Calculated properties

Q: What does DFT (r2SCAN) give for a Sb<sub>Cd</sub> center in cubic cadmium(II) telluride (charge +1, atom: Cd with 4 Te at 2.82 to 2.89 Å, 4.7 Å from the defect)?
A: The ground-state partial charge on cadmium from Bader analysis is 0.60 e and the shift in the QTAIM atomic charge of Cd from its value in the defect-free crystal is 0.00 e.

Task: estimate the DFT (r2SCAN) result for vacancy-mediated Cd diffusion in rhenium (P6<sub>3</sub>/mmc) (substituting for Re, as a complex with a vacant Re site).
Answer: Bader charge of Cd in the lowest-energy configuration 0.02 e, μ(Cd) in the lowest-energy state 0 Bohr magnetons, ground-state relaxation volume -1.6 Å^3 and shortest Cd-Re distance in the lowest-energy state 2.75 Å